Computed values

## Ba$_{3}$MgUS$_{6}$ (R-3c, #167)
r2SCAN+rVV10 results
electron density of states mass: 8.8 m_e
effective density of conduction states at 300 K: 6.6e+20 per cm³
distance to the next conduction band of its spin: 0.00 eV
distance to the conduction bottom of the other spin: 0.63 eV
hole mass: 1.5 m_e
hole density of states mass: 1.5 m_e

## RuSeS (Fdd2, #43)
r2SCAN meta-GGA results
electron density of states mass: 0.95 m_e
effective density of conduction states at 300 K: 2.3e+19 per cm³
distance to the next conduction band: 0.57 eV
hole mass: 1.0 m_e
hole density of states mass: 3.4 m_e
effective density of valence states at 300 K: 1.6e+20 per cm³

## NaLaRhH$_{5}$ (P4/nmm, #129)
r2SCAN meta-GGA results
electron density of states mass: 2.9 m_e
effective density of conduction states at 300 K: 1.3e+20 per cm³
distance to the next conduction band: 0.00 eV
hole mass: 1.1 m_e
hole density of states mass: 1.7 m_e
effective density of valence states at 300 K: 5.6e+19 per cm³

## alpha-vanadium(IV) oxide sulfate (P4/n, #85)
r2SCAN+U+rVV10 results
electron density of states mass: 2.3 m_e
effective density of conduction states at 300 K: 9e+19 per cm³
distance to the next conduction band of its spin: 0.00 eV
distance to the conduction bottom of the other spin: 0.77 eV
hole mass: 8.0 m_e
hole density of states mass: 5.5 m_e